Computed values

Interstitial Ta in 4H-SiC (space group P63mc) (4H polytype, charge -1, atom: Ta with 6 C at 2.21 to 2.38 Å and 6 Si at 2.27 to 2.41 Å, part of the defect) was studied in HSE06 ΔSCF on r²SCAN geometries (remark: such values missed their lab check, which had only other elements; the frozen core may make Ta's shifts 10 to 20% too large), where its Ta 4f BE shift referenced to the tantalum-on-silicon defect with charge +1 equals -5.06 eV.